DFT results

trigonal Sn₂AlNi₂ (P-3m1) by PBEsol → mean atomic volume 16.5 Å³/atom
orthorhombic MnPrB₄ (Pbam) by r2SCAN → density 6.18 g/cm³, formation energy with respect to competing phases 59 meV/atom, DOS(EF) 0.25 per eV per atom